Compound  Space group  Case  Method  Remark  Result
ScTi2N3  P-3m1  -  DFT (r2SCAN)  -  formation enthalpy -2.00 eV/atom
Tl5Au6Cs3  Immm, No. 71  -  DFT (r2SCAN)  -  atomic volume 30.6 A^3/atom
GaHf2Si  P21/m, No. 11  -  DFT (r2SCAN)  -  electrical resistivity due to phonon scattering at room temperature along the least resistive direction 11.38 uOhm cm
Zn2CdMg2Te5(3 0 -1)  C2, No. 5  -  r²SCAN+rVV10  -  E_surf 0.43 J m-2
AgCu2SbTe4  I-42m  -  r²SCAN+rVV10  -  G 18 GPa; Young's modulus 48 GPa
Sr4OF6(2 0 1)  P42/nmc, No. 137  -  DFT (r2SCAN)  -  E_surf 0.51 J m-2
Ni12Fe3Nb  Im-3m, No. 229  -  DFT (r2SCAN)  -  formation enthalpy -0.13 eV/atom
Ca2Ga4Si5O18  Cccm  -  DFT (r2SCAN)  -  phonon MFP at 50% of cumulative κ_L at room temperature from the Boltzmann transport equation with r2SCAN 56.7 nm; 4ph scattering rate Γ_4ph normalised by the total rate for heat-carrying modes at room temperature (BTE with r2SCAN force constants) 18.8 %
AlInZnTe4  I-4, No. 82  -  hybrid DFT (HSE06)  -  calculated band gap 1.91 eV
CuFeV4O12  C2  -  r²SCAN+U  -  atomic volume 13.3 A^3/atom
CuPt-ordered GaAlAs2  R3m  (01-15) surface  DFT (r2SCAN)  may be polar  E_surf 1.05 J m-2
Na3LaO3  Pm-3m  -  r²SCANh  -  static dielectric constant 11.9